Calculated properties

## [Nb(SO<sub>4</sub>)(OH)<sub>3</sub>(H<sub>2</sub>O)<sub>2</sub>] in water, distorted octahedral, singlet, ligand bound by 1 sulfuryl O; ligand, in any protonation state: sulfate
B3LYP-D4/C-PCM with no outer waters results
bond length from Nb to the ligand's sulfuryl O: 1.999 Å
shortest Nb–O(hydroxide) distance: 1.873 Å
longest Nb–OH bond: 1.882 Å
shortest bond distance between niobium and an aqua ligand: 2.224 Å
length of the longest niobium–water bond: 2.249 Å